Computed values

Task: estimate the isotropic Eliashberg theory in r2SCAN result for tetragonal SmNi2Ge2 in I4/mmm, no. 139 (spin-orbit: if heavy).
Answer: superconducting temperature by isotropic Eliashberg theory in r2SCAN, with any correction for spin-orbit coupling 0.7 K

Q: What does isotropic Eliashberg theory in r2SCAN give for MoNiB2 in Pnma (spin-orbit: if heavy)?
A: The superconducting temperature by isotropic Eliashberg theory in r2SCAN, with any correction for spin-orbit coupling is 0.0 K.

Q: What does isotropic Eliashberg theory in r2SCAN give for La5RhGa2 in Pbam?
A: The superconducting temperature by isotropic Eliashberg theory in r2SCAN, with any correction for spin-orbit coupling is 5.4 K.

Task: estimate the isotropic Eliashberg theory in r2SCAN result for tetragonal RuRh8 in I4/mmm, no. 139.
Answer: superconducting temperature by isotropic Eliashberg theory in r2SCAN, with any correction for spin-orbit coupling 0.1 K

Task: estimate the isotropic Eliashberg theory in r2SCAN result for orthorhombic Nd5AsSe4 in Immm, no. 71 (spin-orbit: if heavy).
Answer: superconducting temperature by isotropic Eliashberg theory in r2SCAN, with any correction for spin-orbit coupling 1.5 K

Task: estimate the isotropic Eliashberg theory in r2SCAN result for Ni3In2S2 in R-3m.
Answer: superconducting temperature by isotropic Eliashberg theory in r2SCAN, with any correction for spin-orbit coupling 0.0 K

Q: What does isotropic Eliashberg theory in r2SCAN give for orthorhombic BaNi2P3 in Cmcm, no. 63?
A: The superconducting temperature by isotropic Eliashberg theory in r2SCAN, with any correction for spin-orbit coupling is 0.0 K.

Q: What does isotropic Eliashberg theory in r2SCAN give for orthorhombic TiGeSi in Cmcm, no. 63 (spin-orbit: if heavy)?
A: The superconducting temperature by isotropic Eliashberg theory in r2SCAN, with any correction for spin-orbit coupling is 0.0 K.

Q: What does isotropic Eliashberg theory in r2SCAN give for monoclinic Sc2TcSi2 in C2/m, no. 12 (spin-orbit: if heavy)?
A: The superconducting temperature by isotropic Eliashberg theory in r2SCAN, with any correction for spin-orbit coupling is 3.3 K.

Task: estimate the isotropic Eliashberg theory in r2SCAN result for tetragonal SmCu2Si2 in I4/mmm, no. 139.
Answer: superconducting temperature by isotropic Eliashberg theory in r2SCAN, with any correction for spin-orbit coupling 0.0 K

Q: What does isotropic Eliashberg theory in r2SCAN give for tetragonal Mg2RhAg in P4/mmm, no. 123?
A: The superconducting temperature by isotropic Eliashberg theory in r2SCAN, with any correction for spin-orbit coupling is 0.0 K.

Task: estimate the isotropic Eliashberg theory in r2SCAN result for monoclinic Mg3NiSi3 in C2/m, no. 12.
Answer: superconducting temperature by isotropic Eliashberg theory in r2SCAN, with any correction for spin-orbit coupling 0.4 K

Q: What does Eliashberg theory (on r2SCAN's linear response, with PBEsol's spin-orbit correction) give for tetragonal HgPb4 in I4/m, no. 87 (spin-orbit: if heavy)?
A: The superconducting temperature by isotropic Eliashberg theory in r2SCAN, with any correction for spin-orbit coupling is 6.9 K, the superconducting temperature by anisotropic Eliashberg theory in r2SCAN, with any correction for spin-orbit coupling is 7.0 K, the electron-phonon coupling λ is 2.36, the logarithmic mean energy of the phonons that couple is 3.31 meV, the Sommerfeld coefficient γ in r2SCAN, with any correction for spin-orbit coupling is 19.30 mJ/(mol K²) and the London penetration depth without defects in r2SCAN, with any correction for spin-orbit coupling is 57 nm.